First-principles data

With r2SCAN+rVV10, we obtain for C14H14N2Na2O5 (Pc) a m_e* along c of 4.8 m0, an electron effective mass along the b axis of 5.0 m0 and an effective electron mass along a* of 35 m0.

Calculations on URb2CsCl6 (P21/c) with r2SCAN+U yield a conduction-band effective mass at 11° from [10−1] of 0.51 m0, a conduction-band effective mass at 21° from [101] of 0.53 m0 and an electron effective mass along the b axis of 0.57 m0.